Calculations on the neutral Va$_\text{S}$ defect in PtPdSe$_{3}$S [P2$_{1}$, #4] (24-atom host supercell) with rev-vdW-DF2 yield a calculated gap between filled and empty levels of 0.116 eV.
Calculations on Zn substituting for In in CuInSe2 [P-4m2] (1 in 8) with r2SCAN+rVV10 yield a calculated gap between filled and empty levels of 0.000 eV.
Calculations on the Hg$_\text{Al}$ defect in In$_{2}$AlAsSb$_{2}$ [Cm, #8] (1 out of 5) with LDA yield a calculated gap between filled and empty levels of 0.000 eV.
With PBE+D3(BJ), we obtain for the Ge$_\text{Si}$ defect in alpha-strontium disilicide (12.5% Ge substitution) a calculated gap between filled and empty levels of 0.017 eV.